{"compound": "SnSi4CGe4", "space_group": "I-4m2", "system": "neutral Sn self-interstitial (Sn_{i}), supercell of 50 atoms", "method": "GFN1-xTB (tight binding)", "mean density of states in a window of roughly ±0.4 eV centred on E_F [states/eV per atom]": 0.197}
{"compound": "Ca2PdAuAl2Ge2", "space_group": "Pm", "method": "r²SCAN-L", "mean density of states in a window of roughly ±0.4 eV centred on E_F [states/eV per atom]": 0.316}
{"compound": "Y2Pd5Si2", "space_group": "P4/mmm", "method": "PBEsol", "heat of formation [eV atom⁻¹]": -0.99}
{"compound": "Ru2PtAl3(101) surface", "space_group": "P4/mmm", "system": "d_slab = 11.4 Å", "method": "PBEsol", "surface energy per unit area [J m⁻²]": 2.67}
{"compound": "rock-salt yttrium monophosphide", "system": "substitutional Te impurity at the P site (Te_{P}), 1-in-16 replacement", "method": "PBEsol", "substitution energy [eV]": 0.26}
{"compound": "carbon", "space_group": "Fd-3m", "system": "neutral interstitial O atom (O_{i}), 54-site supercell, all Δμ = 0 relative to the elemental phases", "method": "PBEsol", "energy of formation [eV]": 7.75}
{"compound": "TaMo3S6Te2", "space_group": "Cm", "method": "rVV10", "V/N [Å³ per atom]": 20.9}
{"compound": "GeBi2Te4", "space_group": "R-3m", "system": "substitutional Pd impurity at the Ge site (Pd_{Ge}), 1-in-4 replacement", "method": "r²SCAN+rVV10", "lattice parameter a [Å]": 4.312, "c-axis lattice parameter [Å]": 41.79, "average of the 6 shortest interatomic distances from the doping site [Å]": 2.859, "ΔV_atom/V_atom [%]": -1.487}
{"compound": "PtZnCo7", "space_group": "Imm2", "method": "PBEsol", "total magnetic moment per atom [μB per atom]": 1.25}
{"compound": "V3GaN", "space_group": "Cmcm", "system": "neutral vacancy on the vanadium sublattice (v_{V}) (site 2 of 2), 30-site supercell, all Δμ = 0 relative to the elemental phases", "method": "PBEsol", "energy of formation [eV]": 2.18}
{"compound": "La3Pt4", "space_group": "R-3", "system": "substitutional Lu impurity at the La site (Lu_{La}), 1-in-12 replacement", "method": "r²SCAN-L", "mean density of states in a window of roughly ±0.4 eV centred on E_F [states/eV per atom]": 0.491}
{"compound": "Zr4CuAu3In4", "space_group": "P-43m", "method": "r2SCAN", "calculated density [g/cc]": 9.325, "mean NN distance [Å]": 2.735, "lattice parameter a [Å]": 6.409, "mean separation ⟨d⟩ between gold and its 8 closest neighbors [Å]": 2.795, "mean separation ⟨d⟩ between copper and its 8 closest neighbors [Å]": 2.719}
{"compound": "Y7Ga3N2", "space_group": "P2/m", "system": "Si substituting for Ga (12-fold site), 1 in 6", "method": "r2SCAN", "mean density of states in a window of roughly ±0.4 eV centred on E_F [states/eV per atom]": 0.422}
{"compound": "CoAg3C6N6", "space_group": "P-31m", "system": "neutral vacancy on the Ag sublattice (V_{Ag}), supercell of 32 atoms", "method": "LDA", "theoretical maximum gap around the Fermi energy [eV]": 3.210, "theoretical energy gap between occupied and unoccupied states [eV]": 0.021}
{"compound": "Heusler ScPd2Pb", "system": "substitutional Bi impurity at the Pb site (Bi_{Pb}), 25% Bi doping", "method": "PBEsol", "mean density of states in a window of roughly ±0.4 eV centred on E_F [states/eV per atom]": 0.469}
{"compound": "Sc6Si2Te3Se", "space_group": "P-1", "system": "neutral Se on the Te site (Se_{Te}) (site 1 of 2), 36-site supercell, all Δμ = 0 relative to the elemental phases", "method": "MACE-MPA-0 (machine-learned potential)", "energy of formation [eV]": -0.78}
{"compound": "BaSrAg2Zn2(11-20) surface", "space_group": "P-3m1", "system": "d_slab = 4.6 Å", "method": "HSE06", "remark": "doubtful: it includes the strain energy of another functional's geometry", "surface energy per unit area [J m⁻²]": 0.61}
{"compound": "Li2RuBr6", "space_group": "R-3", "method": "PBEsol+DMFT", "maximum long-time d-shell magnetic moment in the paramagnetic phase [Bohr magnetons]": 1.762, "largest unscreened (instantaneous) d-shell local moment [Bohr magnetons]": 2.155}
{"compound": "Au3In2Sn", "space_group": "P21/m", "system": "(010) surface, 5.8 Å film", "method": "HSE03", "workfunction [eV]": 4.29}
{"compound": "La2InGe(010) surface", "space_group": "Amm2", "system": "d_slab = 13.9 Å", "method": "HISS", "mean density of states in a window of roughly ±0.2 eV centred on E_F [states/eV per atom]": 0.772}
{"compound": "L12 TiPt3", "system": "substitutional La impurity at the Ti site (La_{Ti}), 1-in-8 replacement", "method": "SevenNet-l3i5 (machine-learned potential)", "substitution energy [eV]": 0.42}
{"compound": "Pb4STe3", "space_group": "C2/m", "system": "(100) surface, 21.8 Å film", "method": "LDA", "E_vac − E_CBM [eV]": 4.62}
{"compound": "Ba2Ag2S2Se(001) surface", "space_group": "C2/m", "system": "d_slab = 17.8 Å", "method": "r²SCAN+SOC", "ionisation energy [eV]": 4.43}
{"compound": "Sr6Mg2N", "space_group": "Fm-3m", "system": "neutral vacancy on the Sr sublattice (V_{Sr}), supercell of 36 atoms", "method": "r²SCAN+SOC", "mean density of states in a window of roughly ±0.4 eV centred on E_F [states/eV per atom]": 0.890}